crystal	symmetry	method	result
Ag3MgSr2As4	P-4m2	r²SCAN	bulk modulus B0 64 GPa
In2CoY5	Pbam	r²SCAN	PDOS(EF) of yttrium 4d orbitals per eV per atom of Y 0.56; PDOS(EF) of cobalt 3d orbitals per eV per atom of Co 0.18; PDOS(EF) of indium 5s orbitals per eV per atom of In 0.010; PDOS(EF) of indium 5p orbitals per eV per atom of In 0.34